First-principles data

Q: What does PBEsol give for the (010) surface plane of AlInSc₂N₄ [C2/m] (7.9 Å thin film)?
A: The EA is 3.28 eV.

Q: What does PBE give for the (10-10) surface plane of wurtzite aluminium phosphide (13.5 Å thin film)?
A: The EA is 3.92 eV.

Q: What does HSE06@PBE give for an ultrathin sheet of 1T-hafnium disulphide (3L)?
A: The EA is 4.84 eV.

Task: estimate the HSE06@PBE result for the (001) surface plane of gamma-lithium metaaluminate (9.4 Å thin film).
Answer: EA 2.20 eV

Q: What does PBE give for the (010) surface of Al5GaSb6 [Cm] (19.8 Å film)?
A: The EA is 4.04 eV.

Q: What does AM05 give for the (11-20) surface plane of Ga₅As₄Sb [R3m] (8.3 Å thin film)?
A: The EA is 3.70 eV.

Task: estimate the HSE06 result for the (11-20) surface plane of KO₃Br [R3m] (18.1 Å thin film).
Answer: EA 1.73 eV

Task: estimate the WC result for the (110) surface plane of HZO [I4₁/a] (5.4 Å thin film).
Answer: EA 2.26 eV

Task: estimate the PBEsol result for the (010) surface of In2GaAlAs3P [Cm] (4.1 Å film).
Answer: EA 3.70 eV

Task: estimate the PBE result for the (100) surface plane of Hg₄CdS₅ [I-4m2] (6.4 Å thin film).
Answer: EA 4.70 eV

Task: estimate the PBE0@PBE result for the (010) surface plane of sinoite (disilicon dinitride oxide) (11.0 Å thin film).
Answer: EA 2.55 eV

Task: estimate the r²SCAN+rVV10 result for the (010) surface plane of GST-225 [Cm] (12.2 Å thin film).
Answer: EA 4.12 eV

Q: What does PBE give for the (010) surface plane of GaIn₃P₂As₂ [Cm] (8.3 Å thin film)?
A: The EA is 3.92 eV.

Task: estimate the HSE06 result for the (11-20) surface plane of Al₂AsBi [P3m1] (8.5 Å thin film).
Answer: EA 3.52 eV

Q: What does PBE give for the (110) surface plane of zinc-blende SiGe (d_slab = 4.0 Å, hydrogen termination)?
A: The EA is 2.86 eV.

Task: estimate the PBEsol result for the (11-20) surface plane of Zn₄CdSe₅ [R3m] (6.1 Å thin film).
Answer: EA 3.87 eV